Calculated properties

| formula | space group | case | functional | result |
|---|---|---|---|---|
| orthorhombic PbBrCl(001) surface | #62 | - | r2SCAN | surface energy per unit area 0.15 J m-2 |
| trigonal Cu5Te4 | #164 | - | r2SCAN | net magnetization 0.00 Bohr magnetons per atom |
| monoclinic PaTe3 | #11 | - | vdW-DF3-opt2 | density ρ 8.09 g/cm3; E_compound − E_competing phases -42 meV per atom; density of states at the Fermi level 0.85 per eV per atom |
| cinnabar HgTe | - | temperature: 300, bands: hse06, carriers: holes, doping: 19 | phonons at Γ and the response to a field (r2SCAN+rVV10) | static dielectric constant ε_s (AMSET input) 32.7; effective polar phonon energy 9 meV |